[r²SCAN with HSE06's shift] amorphous As35Sb6Te59 (remark: a learned potential made the glass): n (λ = 1550 nm) = 4.819
[r²SCAN with HSE06's shift] glassy Ge0.36Te0.29Se0.35 (remark: a learned potential made the glass): n (λ = 1550 nm) = 3.388
[r²SCAN with HSE06's shift] amorphous Sb49Si11Te40 (remark: a learned potential made the glass): n (λ = 1550 nm) = 4.991
[r²SCAN with HSE06's shift] glassy Ge0.13Sb0.14Te0.73 (remark: a learned potential made the glass): n (λ = 1550 nm) = 4.876
[r²SCAN with HSE06's shift] glassy Ge0.06Te0.78Se0.16 (remark: a learned potential made the glass): n (λ = 1550 nm) = 4.546
[r²SCAN with HSE06's shift] amorphous As50Se50 (remark: a learned potential made the glass): n (λ = 1550 nm) = 3.058
[r²SCAN with HSE06's shift] amorphous Si34Ge26Te40 (remark: a learned potential made the glass): n (λ = 1550 nm) = 4.100
[r²SCAN with HSE06's shift] glassy Ge0.28Sb0.16Te0.56 (remark: a learned potential made the glass): n (λ = 1550 nm) = 4.954
[r²SCAN with HSE06's shift] glassy Ge0.07Si0.31Te0.62 (remark: a learned potential made the glass): n (λ = 1550 nm) = 3.102
[r²SCAN with HSE06's shift] amorphous As12Te88 (remark: a learned potential made the glass): n (λ = 1550 nm) = 4.944
[r²SCAN with HSE06's shift] glassy Ge0.2Si0.16Sb0.07Se0.57 (remark: a learned potential made the glass): n (λ = 1550 nm) = 2.752
[r²SCAN with HSE06's shift] glassy Sb0.42P0.1Te0.3Se0.18 (remark: a learned potential made the glass): n (λ = 1550 nm) = 4.767
[r²SCAN with HSE06's shift] glassy As0.3Te0.25Se0.45 (remark: a learned potential made the glass): n (λ = 1550 nm) = 3.336
[r²SCAN with HSE06's shift] amorphous Si23Ge22S55 (remark: a learned potential made the glass): n (λ = 1550 nm) = 2.446
[r²SCAN with HSE06's shift] glassy Ge0.2Se0.71S0.09 (remark: a learned potential made the glass): n (λ = 1550 nm) = 2.439
[r²SCAN with HSE06's shift] amorphous Ge14Si6Te61Se19 (remark: a learned potential made the glass): n (λ = 1550 nm) = 3.954